Compound, Space group, Functional, Remark, Result
Ba2IO6Tl, R-3, GGA-PBEsol, -, lowest Γ-point phonon frequency excluding acoustic modes (imaginary reported as negative) 64.89 1/cm; mean high-frequency relative permittivity 5.047; long-wavelength index of refraction (isotropic average) 2.247; birefringence Δn (ne − no) -0.095
CuScSe2, P-3m1, MACE-MPA-0+D3(BJ) (machine-learned potential), without LO-TO splitting, highest optical phonon frequency at Γ 250 1/cm